First-principles data

When Ru(acac)2(CO)₂* → Ru(acac)(CO)₂* + acac* on Ru(0001)/O (7.5 O per nm²) (1.59 nm² cell, acac: acetylacetonate) is calculated with harmonic transition-state theory on rev-vdW-DF2 (remark: this method missed its lab check on clean surfaces' barriers; only an estimate, as no saddle converged; may be too fast, as any rise to the separated fragments isn't counted), the log10 of the forward rate constant in s⁻¹ at 200 °C is 4.6, the log10 of the forward rate constant in s⁻¹ at 300 °C is 6.2 and the log10 of the forward rate constant in s⁻¹ at 400 °C is 7.4.
We ran harmonic transition-state theory on optB88-vdW//rev-vdW-DF2 on the reaction Ir(C2H4)2(acac)* → Ir(CH3C(O)CC(CH3)O)(C2H4)2* + H* on Ir(211) precovered with 2.2 Si per nm² (1.82 nm² cell, acac: acetylacetonate) (remark: the same calculation in rev-vdW-DF2 missed its lab check on clean surfaces' barriers; an adsorbed state may be short-lived; may be too fast, as any rise to the separated fragments isn't counted) and found that its log10 of the forward rate constant in s⁻¹ at 200 °C is 6.0, its log10 of the forward rate constant in s⁻¹ at 300 °C is 7.2 and its log10 of the forward rate constant in s⁻¹ at 400 °C is 8.1.
We ran harmonic transition-state theory on optB88-vdW//rev-vdW-DF2 on the reaction RhCp(CO)2* + O* → RhCp(CO)* + CO2* on Rh(100) (remark: the same calculation in rev-vdW-DF2 missed its lab check on barriers; an adsorbate's ring lies on the surface, and has nearly left its metal; only an estimate, as no saddle converged) and found that its log10 of the forward rate constant in s⁻¹ at 200 °C, per site at unit coverages is -0.7, its log10 of the forward rate constant in s⁻¹ at 300 °C, per site at unit coverages is 1.5 and its log10 of the forward rate constant in s⁻¹ at 400 °C, per site at unit coverages is 3.1.
When the reaction MoHCp(CO)3* → MoCp(CO)3* + H* on Mo(110) precovered with 11.4 O per nm² (simulation cell of 1.75 nm² in the surface plane) is calculated with harmonic transition-state theory on rev-vdW-DF2 (remark: this method missed its lab check on clean surfaces' barriers; a bond is so stretched that an adsorbate may be little more than its pieces; it may split as it lands; the layer has a lower arrangement that the search missed; may be too fast, as any rise to the separated fragments isn't counted), the log10 of the forward rate constant in s⁻¹ at 200 °C is 5.9, the log10 of the forward rate constant in s⁻¹ at 300 °C is 7.2 and the log10 of the forward rate constant in s⁻¹ at 400 °C is 8.0.